[r2SCAN] orthorhombic Sc4MnGe8 in Pmm2, orthorhombic: Fermi-level DOS projected onto Sc 3d orbitals (per eV per Sc atom) = 0.56, Fermi-level DOS projected onto Mn 3d orbitals (per eV per Mn atom) = 0.81, Fermi-level DOS projected onto Ge 4s orbitals (per eV per Ge atom) = 0.028, Fermi-level DOS projected onto Ge 4p orbitals (per eV per Ge atom) = 0.23
[r2SCAN] ZrNi6Al6 in Immm: Fermi-level DOS projected onto Zr 4d orbitals (per eV per Zr atom) = 0.95, Fermi-level DOS projected onto Ni 3d orbitals (per eV per Ni atom) = 0.52, Fermi-level DOS projected onto Al 3p orbitals (per eV per Al atom) = 0.29
[r2SCAN] monoclinic BaCaAu in P2_1/c, monoclinic: Fermi-level DOS projected onto Ba 5d orbitals (per eV per Ba atom) = 0.96, Fermi-level DOS projected onto Ca 3d orbitals (per eV per Ca atom) = 0.46, Fermi-level DOS projected onto Au 5d orbitals (per eV per Au atom) = 0.028
[r2SCAN] tetragonal LaCoZnGa2 in P4/mmm, tetragonal: Fermi-level DOS projected onto La 5d orbitals (per eV per La atom) = 0.24, Fermi-level DOS projected onto La 4f orbitals (per eV per La atom) = 0.029, Fermi-level DOS projected onto Co 3d orbitals (per eV per Co atom) = 0.23, Fermi-level DOS projected onto Zn 3d orbitals (per eV per Zn atom) = 0.004, Fermi-level DOS projected onto Ga 4s orbitals (per eV per Ga atom) = 0.002, Fermi-level DOS projected onto Ga 4p orbitals (per eV per Ga atom) = 0.12
[r2SCAN] URu6P4 in P-6m2: Fermi-level DOS projected onto U 6d orbitals (per eV per U atom) = 0.15, Fermi-level DOS projected onto U 5f orbitals (per eV per U atom) = 2.00, Fermi-level DOS projected onto Ru 4d orbitals (per eV per Ru atom) = 0.66, Fermi-level DOS projected onto P 3p orbitals (per eV per P atom) = 0.12
[r2SCAN] tetragonal SrNbNiAs2 in I-4m2, tetragonal: Fermi-level DOS projected onto Sr 4d orbitals (per eV per Sr atom) = 0.31, Fermi-level DOS projected onto Nb 4d orbitals (per eV per Nb atom) = 1.87, Fermi-level DOS projected onto Ni 3d orbitals (per eV per Ni atom) = 0.69, Fermi-level DOS projected onto As 4s orbitals (per eV per As atom) = 0.022, Fermi-level DOS projected onto As 4p orbitals (per eV per As atom) = 0.18
[r2SCAN] cubic ScRuPdGa in F-43m, cubic: Fermi-level DOS projected onto Sc 3d orbitals (per eV per Sc atom) = 0.18, Fermi-level DOS projected onto Ru 4d orbitals (per eV per Ru atom) = 0.26, Fermi-level DOS projected onto Pd 4d orbitals (per eV per Pd atom) = 0.13, Fermi-level DOS projected onto Ga 4s orbitals (per eV per Ga atom) = 0.004, Fermi-level DOS projected onto Ga 4p orbitals (per eV per Ga atom) = 0.15
[r2SCAN] La4SnCBi in Cmcm: Fermi-level DOS projected onto La 5d orbitals (per eV per La atom) = 0.70, Fermi-level DOS projected onto La 4f orbitals (per eV per La atom) = 0.080, Fermi-level DOS projected onto Sn 5s orbitals (per eV per Sn atom) = 0.007, Fermi-level DOS projected onto Sn 5p orbitals (per eV per Sn atom) = 0.14, Fermi-level DOS projected onto C 2p orbitals (per eV per C atom) = 0.082, Fermi-level DOS projected onto Bi 6s orbitals (per eV per Bi atom) = 0.006
[r2SCAN] Rh2AuIn2 in P4/mbm: Fermi-level DOS projected onto Rh 4d orbitals (per eV per Rh atom) = 0.53, Fermi-level DOS projected onto Au 5d orbitals (per eV per Au atom) = 0.092, Fermi-level DOS projected onto In 5s orbitals (per eV per In atom) = 0.035, Fermi-level DOS projected onto In 5p orbitals (per eV per In atom) = 0.25
[r2SCAN] orthorhombic Ba2Pd5Ge4 in Cmce, orthorhombic: Fermi-level DOS projected onto Ba 5d orbitals (per eV per Ba atom) = 0.41, Fermi-level DOS projected onto Pd 4d orbitals (per eV per Pd atom) = 0.22, Fermi-level DOS projected onto Ge 4s orbitals (per eV per Ge atom) = 0.051, Fermi-level DOS projected onto Ge 4p orbitals (per eV per Ge atom) = 0.39
[r2SCAN] orthorhombic LaMgNiAl in Cmc2_1, orthorhombic: Fermi-level DOS projected onto La 5d orbitals (per eV per La atom) = 0.61, Fermi-level DOS projected onto La 4f orbitals (per eV per La atom) = 0.050, Fermi-level DOS projected onto Ni 3d orbitals (per eV per Ni atom) = 0.21, Fermi-level DOS projected onto Al 3p orbitals (per eV per Al atom) = 0.27
[r2SCAN] orthorhombic LaAu2As2 in Cmcm, orthorhombic: Fermi-level DOS projected onto La 5d orbitals (per eV per La atom) = 0.28, Fermi-level DOS projected onto La 4f orbitals (per eV per La atom) = 0.079, Fermi-level DOS projected onto Au 5d orbitals (per eV per Au atom) = 0.12, Fermi-level DOS projected onto As 4s orbitals (per eV per As atom) = 0.025, Fermi-level DOS projected onto As 4p orbitals (per eV per As atom) = 0.37
[r2SCAN] La2Au3Zn4Ga in P-4m2: Fermi-level DOS projected onto La 5d orbitals (per eV per La atom) = 1.25, Fermi-level DOS projected onto La 4f orbitals (per eV per La atom) = 0.13, Fermi-level DOS projected onto Au 5d orbitals (per eV per Au atom) = 0.081, Fermi-level DOS projected onto Zn 3d orbitals (per eV per Zn atom) = 0.010, Fermi-level DOS projected onto Ga 4s orbitals (per eV per Ga atom) = 0.048, Fermi-level DOS projected onto Ga 4p orbitals (per eV per Ga atom) = 0.54
[r2SCAN+rVV10] monoclinic KHg2F6 in C2/m, monoclinic: Fermi-level DOS projected onto Hg 5d orbitals (per eV per Hg atom) = 0.47, Fermi-level DOS projected onto F 2p orbitals (per eV per F atom) = 0.27
[r2SCAN+rVV10] Y4SnBiSe2 in P2/m: Fermi-level DOS projected onto Y 4d orbitals (per eV per Y atom) = 0.40, Fermi-level DOS projected onto Sn 5s orbitals (per eV per Sn atom) = 0.002, Fermi-level DOS projected onto Sn 5p orbitals (per eV per Sn atom) = 0.13, Fermi-level DOS projected onto Bi 6s orbitals (per eV per Bi atom) = 0.002, Fermi-level DOS projected onto Bi 6p orbitals (per eV per Bi atom) = 0.093, Fermi-level DOS projected onto Se 4p orbitals (per eV per Se atom) = 0.050
[r2SCAN] Ti4AlC2Bi in P-6m2: Fermi-level DOS projected onto Ti 3d orbitals (per eV per Ti atom) = 0.61, Fermi-level DOS projected onto Al 3p orbitals (per eV per Al atom) = 0.15, Fermi-level DOS projected onto C 2p orbitals (per eV per C atom) = 0.039, Fermi-level DOS projected onto Bi 6s orbitals (per eV per Bi atom) = 0.024, Fermi-level DOS projected onto Bi 6p orbitals (per eV per Bi atom) = 0.29
[r2SCAN] Mg7Zn2Al2 in C2/m: Fermi-level DOS projected onto Zn 3d orbitals (per eV per Zn atom) = 0.009, Fermi-level DOS projected onto Al 3p orbitals (per eV per Al atom) = 0.44
[r2SCAN] orthorhombic FeNi3 in Imm2, orthorhombic: Fermi-level DOS projected onto Fe 3d orbitals (per eV per Fe atom) = 0.79, Fermi-level DOS projected onto Ni 3d orbitals (per eV per Ni atom) = 0.98
[r2SCAN] monoclinic Ca4Ni2RhC5 in C2/m, monoclinic: Fermi-level DOS projected onto Ca 3d orbitals (per eV per Ca atom) = 0.10, Fermi-level DOS projected onto Ni 3d orbitals (per eV per Ni atom) = 0.27, Fermi-level DOS projected onto Rh 4d orbitals (per eV per Rh atom) = 0.30, Fermi-level DOS projected onto C 2p orbitals (per eV per C atom) = 0.16
[r2SCAN] monoclinic Sc6CoAl3 in P2_1/m, monoclinic: Fermi-level DOS projected onto Sc 3d orbitals (per eV per Sc atom) = 0.81, Fermi-level DOS projected onto Co 3d orbitals (per eV per Co atom) = 0.22, Fermi-level DOS projected onto Al 3p orbitals (per eV per Al atom) = 0.23
[r2SCAN] orthorhombic Mn3Pt5 in Cmmm, orthorhombic: Fermi-level DOS projected onto Mn 3d orbitals (per eV per Mn atom) = 0.15, Fermi-level DOS projected onto Pt 5d orbitals (per eV per Pt atom) = 0.49
[r2SCAN] MnPd12Bi3 in P4/mmm: Fermi-level DOS projected onto Mn 3d orbitals (per eV per Mn atom) = 0.057, Fermi-level DOS projected onto Pd 4d orbitals (per eV per Pd atom) = 0.19, Fermi-level DOS projected onto Bi 6s orbitals (per eV per Bi atom) = 0.024, Fermi-level DOS projected onto Bi 6p orbitals (per eV per Bi atom) = 0.38
[r2SCAN] orthorhombic SrMg2MnN4 in Pmn2_1, orthorhombic: Fermi-level DOS projected onto Sr 4d orbitals (per eV per Sr atom) = 0.034, Fermi-level DOS projected onto Mn 3d orbitals (per eV per Mn atom) = 0.31, Fermi-level DOS projected onto N 2p orbitals (per eV per N atom) = 0.084
[r2SCAN] rhombohedral Zr2GeAs in R-3m, rhombohedral: Fermi-level DOS projected onto Zr 4d orbitals (per eV per Zr atom) = 0.65, Fermi-level DOS projected onto Ge 4s orbitals (per eV per Ge atom) = 0.010, Fermi-level DOS projected onto Ge 4p orbitals (per eV per Ge atom) = 0.16, Fermi-level DOS projected onto As 4s orbitals (per eV per As atom) = 0.008, Fermi-level DOS projected onto As 4p orbitals (per eV per As atom) = 0.15
[r2SCAN] monoclinic Hf5In2 in C2/m, monoclinic: Fermi-level DOS projected onto Hf 5d orbitals (per eV per Hf atom) = 0.98, Fermi-level DOS projected onto In 5s orbitals (per eV per In atom) = 0.032, Fermi-level DOS projected onto In 5p orbitals (per eV per In atom) = 0.25
[r2SCAN] SrBeAs2 in Fmm2: Fermi-level DOS projected onto Sr 4d orbitals (per eV per Sr atom) = 0.010, Fermi-level DOS projected onto As 4s orbitals (per eV per As atom) = 0.001, Fermi-level DOS projected onto As 4p orbitals (per eV per As atom) = 0.010
[r2SCAN] orthorhombic Pd3Ag2Ga in Cmmm, orthorhombic: Fermi-level DOS projected onto Pd 4d orbitals (per eV per Pd atom) = 0.18, Fermi-level DOS projected onto Ag 4d orbitals (per eV per Ag atom) = 0.055, Fermi-level DOS projected onto Ga 4s orbitals (per eV per Ga atom) = 0.056, Fermi-level DOS projected onto Ga 4p orbitals (per eV per Ga atom) = 0.37
[r2SCAN] tetragonal Y4CO2N in I4/mmm, tetragonal: Fermi-level DOS projected onto Y 4d orbitals (per eV per Y atom) = 0.28, Fermi-level DOS projected onto C 2p orbitals (per eV per C atom) = 0.13, Fermi-level DOS projected onto O 2p orbitals (per eV per O atom) = 0.027, Fermi-level DOS projected onto N 2p orbitals (per eV per N atom) = 0.061
[r2SCAN] monoclinic CuInGa3 in P2_1/m, monoclinic: Fermi-level DOS projected onto Cu 3d orbitals (per eV per Cu atom) = 0.095, Fermi-level DOS projected onto In 5s orbitals (per eV per In atom) = 0.14, Fermi-level DOS projected onto In 5p orbitals (per eV per In atom) = 0.25, Fermi-level DOS projected onto Ga 4s orbitals (per eV per Ga atom) = 0.11, Fermi-level DOS projected onto Ga 4p orbitals (per eV per Ga atom) = 0.22
[r2SCAN] monoclinic KMn5Se8 in C2/m, monoclinic: Fermi-level DOS projected onto Mn 3d orbitals (per eV per Mn atom) = 0.30, Fermi-level DOS projected onto Se 4p orbitals (per eV per Se atom) = 0.53
[r2SCAN] tetragonal Sc2InSn2 in P4/mbm, tetragonal: Fermi-level DOS projected onto Sc 3d orbitals (per eV per Sc atom) = 0.85, Fermi-level DOS projected onto In 5s orbitals (per eV per In atom) = 0.30, Fermi-level DOS projected onto In 5p orbitals (per eV per In atom) = 0.19, Fermi-level DOS projected onto Sn 5s orbitals (per eV per Sn atom) = 0.071, Fermi-level DOS projected onto Sn 5p orbitals (per eV per Sn atom) = 0.28
[r2SCAN] orthorhombic Sc6Fe2Al in Immm, orthorhombic: Fermi-level DOS projected onto Sc 3d orbitals (per eV per Sc atom) = 0.74, Fermi-level DOS projected onto Fe 3d orbitals (per eV per Fe atom) = 0.53, Fermi-level DOS projected onto Al 3p orbitals (per eV per Al atom) = 0.22